Calculated properties

| crystal | space group | theory | root-mean-square displacement of oxygen atoms along a at 298 K [Å] | RMS atomic displacement (O, b axis, 298 K) [Å] | root-mean-square displacement of oxygen along the c axis at 298 K [Å] |
|---|---|---|---|---|---|
| BiZrO4 | P-1 | r2SCAN | 0.085 | 0.091 | 0.090 |